Simulation summary

Within HSE06 on r2SCAN geometries, an O atom (bonded to 4 In; 3.70 Å from the defect) at interstitial H (charge -1; as a hydroxyl; nearest metals In at 2.5 Å, In at 2.6 Å, In at 2.6 Å, In at 2.7 Å and In at 3.0 Å) in In2O3 in the amorphous phase (remark: such values missed their lab check; a learned potential made the glass; it may ionize in a larger cell; metals trap two of the electrons, and in HSE06 such forms are almost never as stable as charge +1; includes a lasting rearrangement of the glass) is found to have a ¹⁷O quadrupolar coupling constant C_Q of 3.12 MHz.

Within LAK on r2SCAN geometries, a Ga atom (bonded to 4 O; 3.51 Å from the defect) at an O vacancy (charge +2; the missing O was bonded to 4 Zn; nearest metals Zn at 2.3 Å, Zn at 2.4 Å, Zn at 2.4 Å, Zn at 3.3 Å and Zn at 3.4 Å) in InGaZnO4 in the amorphous phase (remark: such values missed their lab check; a learned potential made the glass) is found to have a ⁷¹Ga C_Q of 10.7 MHz.

The point defect Li_{Ni} in Ni2Si in No. 62 (most favorable crystallographically distinct site) was studied in r2SCAN meta-GGA, where its partial charge on lithium from Bader analysis equals 0.83 e, its Li magnetic moment equals 0 μB, its relaxation volume equals 1.5 Å^3, its closest Li-Ni contact equals 2.43 angstrom and its closest Li-Si contact equals 2.44 angstrom.

the reaction SiH2I2* → SiHI2* + H* on Si-terminated CoSi2(111) precovered with 3.6 CO per nm² (in-plane cell area 1.12 nm²) was studied in rev-vdW-DF2 (remark: this method missed its lab check on clean surfaces' barriers; the clean surface's value is doubtful), where its ΔE_a,app (covered − clean), with gas-phase reference states equals 0.28 eV.

Within ωB97M(2) with measured sublimation enthalpies, the reaction WBr5(g) + 5/2 CH3OH(g) → W(s) + 5/2 HCHO(g) + 5 HBr(g), per W atom deposited (remark: the same calculation in ωB97M-V missed its lab check) is found to have an enthalpy change of the reaction at 298 K of 3.12 eV.

Within LAK on r2SCAN geometries, an O atom (bonded to 1 Ga and 2 Zn; 3.42 Å from the defect) at an O vacancy holding two H (charge +2; as one H on metal and a hydroxyl; the missing O was bonded to 2 Ga and 1 Zn; nearest metals Zn at 1.7 Å, Ga at 1.8 Å, Ga at 3.0 Å, Ga at 3.1 Å and Ga at 3.6 Å) in amorphous GaZnO_x (Ga/Zn = 1/1) (remark: such values missed their lab check; a learned potential made the glass; includes a lasting rearrangement of the glass) is found to have a ¹⁷O quadrupolar coupling constant C_Q of 4.11 MHz.

Within ωB97M-V//ωB97X-D3(BJ), the gas-phase silylation Hf(N(CH3)2)3Cp + Si2H6 → Hf(N(CH3)2)2(SiH3)Cp + SiH3N(CH3)2 (remark: not checked against measurements) is found to have a 298 K reaction enthalpy of 22.5 kJ mol⁻¹, a reaction Gibbs free energy (T = 100 °C, p = 1 bar) of 14.9 kJ mol⁻¹, a reaction Gibbs free energy (T = 200 °C, p = 1 bar) of 13.0 kJ mol⁻¹, a reaction Gibbs free energy (T = 300 °C, p = 1 bar) of 11.1 kJ mol⁻¹ and a reaction Gibbs free energy (T = 400 °C, p = 1 bar) of 9.2 kJ mol⁻¹.

The ledge along [011] on the (100)-oriented surface of Ni in No. 225 (vicinal model: unreconstructed (3 -1 1), single-height steps, terrace width = 3.7 Å) was studied in GGA-PBEsol, where its step relaxation energy per period (unrelaxed minus relaxed) equals 32 meV, its additional missing neighbours per period along the step compared with the terraces (within 2.94 Å) equals 1, its period along the step edge equals 2.45 angstrom and its height difference between adjacent terraces equals 1.73 angstrom.

Within r2SCAN+rVV10, a C atom (bonded to H, 2 C and Hf, and to Mo of the surface) of intact adsorbed HfCp(NMe2)3 on Mo(110) (clean surface) (coverage = 0.89/nm2) (remark: partly dissociated, with a bond stretched by over 18%) is found to have a C-H bond distance of 1.09 angstrom, a d_min(C–C) of 1.48 angstrom, a longest C–C bond of 1.49 angstrom, a C-Hf bond distance of 2.88 angstrom, a C–Mo bond length to the surface of 2.15 angstrom and a vertical distance above the highest heavy atom of the adsorbate-free surface of 2.4 angstrom.

CCH2CCHCHCC adsorbed on Ir(100) was studied in optB88-vdW//rev-vdW-DF2 (remark: the same calculation in rev-vdW-DF2 missed its lab check), where its E_form using CH4 gas and H2 gas as references equals 6.20 eV.

the aqueous conversion of [Pd(SO4)(OH)(H2O)2]⁻ (square planar, singlet, ligand bound by 1 sulfuryl O) to [Pd(SO4)(OH)(H2O)]⁻ (square planar, singlet, ligand bound by 2 sulfuryl O) (balanced by liquid water; ligand, in any protonation state: sulfate) was studied in r2SCAN-D4/SMD//B3LYP-D4 with no outer waters (remark: not checked against measurements), where its standard Gibbs energy change (ΔG°, 25 °C) equals 3.2 kJ mol⁻¹.

Within DD-r2SCAN + one-dimensional multiphonon theory with HSE06 coupling, the Ti_{Hf}-N_{i} associate in monoclinic HfO2 (net spin moment: 0 μB for charge +1, 1 μB for charge 0, metastable defect configuration for charge 0) (remark: one charge is never the lowest (negative U); other routes probably dominate; such values missed their lab check badly, and real capture can be far faster) is found to have a direct MPE electron capture cross section at 300 K (initial charge +1) of 8.8e-21 cm².

Within ωB97X-D3(BJ), the product complex of the gas-phase ligand exchange PtCl2(CO)2 + Ga(CH3)3 → Pt(CH3)Cl(CO)2 + Ga(CH3)2Cl (singlet) is found to have an entropy change from the isolated reactants at 298 K and 1 bar of -163.7 J/(mol K), a Cl–Ga distance for the extra bond between the two reactants of 2.51 angstrom, a Cl–Ga Mayer BO (additional inter-reactant bond) of 0.35 and a sum of Hirshfeld charges on the atoms of the first reactant of 0.05 e.

Within HSE06 hybrid DFT, an H interstitial near the SiO2/GaN(1-100) interface (2.1 Å into the amorphous SiO2 from interface 1, bonded to 1 O at charge +1, bonded to 1 Ga at charge -1, Fermi level at the VBM of GaN, against H2 molecules) (remark: one site in one model; the H stays a proton, with its electrons on the stack's own atoms; not checked against measurements) is found to have a formation energy (q = 0) of 1.15 eV.

A Ga atom (bonded to 4 O; 2.86 Å from the defect) at an O vacancy holding one H (charge -1; as H on metal; the missing O was bonded to 2 Ga and 1 Zn; nearest metals Ga at 1.6 Å, Zn at 2.0 Å, Ga at 2.9 Å, Zn at 3.0 Å and Zn at 3.3 Å) in amorphous Ga-Zn oxide (Ga:Zn = 1:5) was studied in HSE06 on r2SCAN geometries (remark: such values missed their lab check; a learned potential made the glass; metals trap two of the electrons, and in HSE06 such forms are almost never as stable as charge +1; the sign means little, as η is near 1), where its ⁷¹Ga C_Q equals -24.5 MHz.

Within PBE0-D3(BJ)/SMD//B3LYP-D4, the aqueous cleavage of the Ge-O bond of GeF3-OSi(OH)3 (a cluster model of a silicate of Ge) by HF (3 further explicit waters, etchant at 1 mol/L, associative path) (remark: this method missed its lab check) is found to have a free energy of the pre-reaction complex with respect to the isolated reactants at 25 °C of 14.6 kJ mol⁻¹, a relative Gibbs energy of intermediate 1 (adduct, 25 °C, separated reactants = 0) of -9.2 kJ mol⁻¹, a free energy of the second transition state (Ge–F bond formation and hydrogen transfer) with respect to the isolated reactants at 25 °C of -1.0 kJ mol⁻¹, a ΔG of the second intermediate vs. separated reactants (adduct, 25 °C) of -37.6 kJ mol⁻¹, an Int3 adduct free energy vs. free reactants (25 °C) of -44.5 kJ mol⁻¹ and a relative Gibbs free energy of transition state 4 at 25 °C (Ge–O bond cleavage and H transfer, separated reactants = 0) of -5.7 kJ mol⁻¹.

The reaction Si-H* + W(NtBu)2(NMe2)2 → Si-NMe2* + WH(NtBu)2(NMe2) (ligand's swap with surface hydrogen) on H:Si(100)-2×1 with both atoms of every dimer singly terminated (in-plane supercell area of 1.18 nm²) was studied in transition-state theory on HSE06-D3(BJ)//r2SCAN+rVV10 (remark: not checked against measurements), where its log10 surface reaction rate constant (s⁻¹, from the adsorbed state, 100 °C) equals -0.6, its log10 surface reaction rate constant (s⁻¹, from the adsorbed state, 200 °C) equals 2.0, its log10 surface reaction rate constant (s⁻¹, from the adsorbed state, 300 °C) equals 3.8 and its log10 surface reaction rate constant (s⁻¹, from the adsorbed state, 400 °C) equals 5.0.

Within r2SCAN+rVV10, one Zr adatom on free-standing monolayer 1H-MoS2 with one Mo replaced by Re (activated state for permeation through the membrane) is found to have an out-of-plane distance from the centre plane of the sheet of 0.77 angstrom, a Bader partial charge of zirconium of 1.78 e, an atomic moment of zirconium by Hirshfeld analysis of 0.06 μB, a total spin moment of the cell of 1 μB, a shortest Zr–S distance d_min of 2.35 angstrom and a shortest Zr–Re distance d_min of 2.53 angstrom.

Within HSE06 hybrid DFT, the Al_{Ti}-H_{i} associate in rutile TiO2 (charge -1, spin 1/2, about C1 symmetry, nucleus: Al with 6 O at 1.87 to 1.97 Å, part of the defect, 3.49 Å from the atom with the most spin) (remark: the isotropic part lacks core polarization) is found to have a smallest-magnitude principal component of A(²⁷Al) of -0.19 MHz, an aluminum-27 A-tensor principal value ranked second by magnitude of -0.23 MHz and a largest-magnitude principal component of A(²⁷Al) of 0.83 MHz.

The Al_{Y}-Al_{Y} associate in cubic Y2O3 (charge -1, spin 1/2, on the Y site with 6 O at a mean 2.28 Å and the Y site with 6 O at a mean 2.28 Å, about C1 symmetry, nucleus: Al with 4 O at 1.81 to 1.89 Å, part of the defect, 6.27 Å from the atom with the most spin) was studied in DD-PBE0 on HSE06 geometries, where its ²⁷Al nuclear quadrupole coupling constant (NQCC) equals -6.23 MHz and its Voronoi spin population of the atom equals 0.000 electrons.

the protolytic elimination of HF from WF4I2 + HI to form WF3I3 in the gas phase was studied in ωB97X-D3(BJ), where its W–F bond distance (reacting bond, first reactant) equals 1.84 angstrom, its first-reactant Mayer bond order for the W–F bond that undergoes reaction equals 1.08, its net charge on the W atom in reactant 1 by Hirshfeld partitioning equals 0.73 e, its H–I interatomic distance for the bond undergoing reaction in the second reactant equals 1.61 angstrom and its Mayer bond index for the H-I bond that reacts in the second reactant equals 0.99.

Within LAK on r2SCAN geometries, a Zn atom (bonded to 5 O; 3.41 Å from the defect) at an O vacancy holding one H (charge -1; as H on metal; the missing O was bonded to 2 In and 2 Zn; nearest metals Zn at 1.9 Å, In at 1.9 Å, Zn at 2.1 Å, In at 2.4 Å and Zn at 2.7 Å) in amorphous InZnO_x (In/Zn = 1/3) (remark: such values missed their lab check; a learned potential made the glass; it may ionize in a larger cell; metals trap two of the electrons, and in HSE06 such forms are almost never as stable as charge +1) is found to have a nuclear quadrupole coupling constant C_Q of ⁶⁷Zn of 26.0 MHz.

An ordered monolayer of the aminosilane C10H16F9NSi (O-H* + R-SiMe2(NMe2) → O-SiMe2R* + HNMe2, R = 1H,1H,2H,2H-perfluorohexyl) on hydroxylated α-Al2O3(0001), with 15.3 bridging OH per nm² (2.56 molecules per nm², 2 per cell) was studied in rev-vdW-DF2 (remark: this kind of calculation missed its lab check), where its SAM thickness (uncoated surface's top atom to molecules' top atom, H atoms excluded) equals 8.9 angstrom.

Within HSE06 hybrid DFT, Sb on N's site in wurtzite AlN in P63mc (net spin 1 μB at charge +1 and 0 μB at charge 0) (remark: the carrier changes its orbital on the way; from an extrapolated curve; such barriers missed their lab check, and real ones can be far lower) is found to have a classical h⁺ capture barrier (CCD curve crossing, q_initial = 0) of 0.57 eV.